When Bi substituting for Ge in Ni5GeSi in P4/mmm (1 in 4) is calculated with AM05 (remark: doubtful: it includes the strain energy of another functional's geometry), the substitutional energy is 1.91 eV.
When Zr(Sc) in La3ScZn4 in P4/mmm (site fraction 1/4) is calculated with TM (remark: doubtful: it includes the strain energy of another functional's geometry), the substitutional energy is 0.04 eV.
We ran DFT (PBEsol) on Sc(Zn) in wurtz-stannite Cu2ZnSiS4 (site fraction 1/4) and found that its total magnetic moment per cell is 0.926 μB and its highest spin moment of any atom is 0.398 μB.
When the (010) facet of Bi3AsS3 in P2_1/m (8.2 Å thick layer) is calculated with hybrid DFT (HSE06), the ionization potential is 5.27 eV.
When As(Al) in beta-Al2TiO5 (site fraction 1/12) is calculated with hybrid DFT (HSE06), the substitutional energy is 6.91 eV.
We ran DFT (r2SCAN) on Ca2AlCrF10 in P-1 (remark: doubtful) and found that its average electron effective mass is 7.90 m_e.
We ran BLYP on C(i)× in Ca2Zn3Ga4Sn in P-4m2 (relative to the pure elements, supercell of 30 atoms) (remark: doubtful: it includes the strain energy of another functional's geometry) and found that its defect formation energy is 2.42 eV.
When a (11-20)-cut slab of ScAuIn (thickness ≈ 9 Å) is calculated with DFT (r2SCAN), the E_vac − E_F is 4.40 eV.